Q: What does r2SCAN+rVV10 with HSE06 band edges give for MgAl2S4 on HfNI (remark: this method failed a lab check: barrier for holes)?
A: The hole barrier from HfNI into MgAl₂S₄ is 0.739 eV.

Task: estimate the r2SCAN with HSE06 band edges result for AlN (0001̄) with an Au₃Zn overlayer (remark: this method failed its lab check).
Answer: n-type Schottky barrier height 3.31 eV and p-type Schottky barrier height 2.30 eV

Task: estimate the r2SCAN with HSE06 band edges result for amorphous HfSiO₄ with a largely disordered CdNi overlayer, interfacial oxygen 7 nm⁻² (remark: a learned potential made the glass; doubtful).
Answer: p-type Schottky barrier height 3.54 eV

Q: What does r2SCAN with HSE06 band edges give for Si (111) with a TiSi₂ overlayer, with W segregated at the interface (remark: this method failed its lab check)?
A: The n-type Schottky barrier height is 0.48 eV and the p-type Schottky barrier height is 0.63 eV.

Q: What does r2SCAN+rVV10 give for monolayer BiOCl on Pt(111)?
A: The ideal work of separation (unrelaxed) is 0.460 J/m², the interfacial spacing is 2.937 Å, the work function Φ of the contact is 5.866 eV and the change in vacuum level upon adsorption of the 2D material is -0.661 eV.

Task: estimate the r2SCAN+rVV10 result for α-Ti₂Se (010) deposited on tetragonal Ba₂ZnN₂ (101).
Answer: shortest film–substrate distance 1.83 Å and dipole-induced potential shift at the interface 2.99 eV

Q: What does r2SCAN+rVV10 give for hexagonal Nb₂AlC (0001) deposited on β-BiF₃ (010)?
A: The shortest film–substrate distance is 2.05 Å and the dipole-induced potential shift at the interface is 0.29 eV.

Task: estimate the r2SCAN+rVV10 result for tetragonal YSi₂ (101) deposited on α-BaCu₂Se₂ (001) (remark: this method failed a lab check: work of separation).
Answer: ideal work of separation (W_sep) 1.72 J/m²

Task: estimate the r2SCAN+rVV10 result for CuPd(110) on WO2(100) (tugarinovite structure).
Answer: separation work 1.89 J/m², work of adhesion W_ad (at most 2γ_metal) 1.89 J/m², contact angle (CA) 92 degrees and interfacial separation 1.92 Å

Task: estimate the r2SCAN with HSE06 band edges result for SiGe (100) with an YRh₅ overlayer (remark: this method failed its lab check).
Answer: n-type Schottky barrier height 0.73 eV and p-type Schottky barrier height 0.30 eV

Q: What does r2SCAN+rVV10 give for Ag (001) on top of bixbyite-structured Sc₂O₃ (110)?
A: The interfacial separation is 2.20 Å.

Q: What does r2SCAN with HSE06 band edges give for AlGaSb₂ (001) with a V₂C overlayer (remark: this method failed its lab check)?
A: The n-type Schottky barrier height is 0.56 eV and the p-type Schottky barrier height is 0.29 eV.

Q: What does dielectric-dependent PBE0 give for the interface between amorphous Mg₀.₇Sc₀.₃O₁.₁₅ and GaN (remark: a learned potential made the glass)?
A: The calculated insulator bandgap E_g is 5.810 eV.

Task: estimate the r2SCAN+rVV10 result for Cr (110) on top of Zr-terminated orthorhombic perovskite-structured SrZrO₃ (101).
Answer: interfacial separation 1.96 Å

Q: What does r2SCAN+rVV10 give for cubic PbTe (111) deposited on β-Zr₂N₂S (0001)?
A: The ideal work of separation (W_sep) is 0.35 J/m², the shortest film–substrate distance is 2.73 Å and the dipole-induced potential shift at the interface is -0.14 eV.

Task: estimate the a dielectric-dependent hybrid + SOC result for the interface of LaAlₓSc₁₋ₓO₃ (x = 0.5) with KTaO₃ (substrate: SrTiO₃(001)) (remark: this method failed a lab check: barrier for electrons).
Answer: electron barrier from LaAl₀.₅Sc₀.₅O₃ into KTaO₃ -2.730 eV

Task: estimate the r2SCAN+rVV10 with HSE06 band edges result for a film of high-temperature BaGeO₃ (001) on tetragonal CdSnAs₂ (110).
Answer: hole barrier from BaGeO₃ into CdSnAs₂ -3.10 eV

Q: What does r2SCAN+rVV10 give for orthorhombic SrHfO₃ (010) deposited on fcc Cu (100) (remark: an idealized interface; this method failed its lab check)?
A: The inverse interfacial capacitance density in the static limit is 0.3 m²/F and the interface contribution to EOT (relaxed ions) is 0.1 Å.

Task: estimate the r2SCAN+rVV10 result for Cu3Au-type NbIr₃ (111) deposited on trigonal CaMg₂Bi₂ (0001) (remark: this method failed a lab check: work of separation).
Answer: ideal work of separation (W_sep) 2.06 J/m²

Q: What does r2SCAN+rVV10 with HSE06 band edges give for hexagonal NiSb (101̄0)/trigonal CaZn₂P₂ (101̄1) (remark: this method failed a lab check: a barrier's change between two metals on one substrate)?
A: The n-type Schottky barrier height is 1.28 eV and the p-type Schottky barrier height is 0.21 eV.

Task: estimate the r²SCAN result for Y3Au2 on AlP(001).
Answer: interfacial energy -0.61 J/m²

Task: estimate the r2SCAN+rVV10 with HSE06 band edges result for orthorhombic Cr₃C₂ (001)/tetragonal CdSnAs₂ (100) (remark: this method failed a lab check: a barrier's change between two metals on one substrate).
Answer: n-type Schottky barrier height -0.01 eV and p-type Schottky barrier height 0.20 eV

Task: estimate the r2SCAN+rVV10 result for cubic SrF₂ (110) deposited on tetragonal TiAl (110) (remark: an idealized interface; this method failed its lab check).
Answer: inverse interfacial capacitance density in the static limit -2.9 m²/F and interface contribution to EOT (relaxed ions) -1.0 Å

Q: What does r2SCAN+rVV10 give for cubic TiC (100) deposited on cubic LiBr (100) (remark: this method failed a lab check: work of separation)?
A: The ideal work of separation (W_sep) is 0.33 J/m².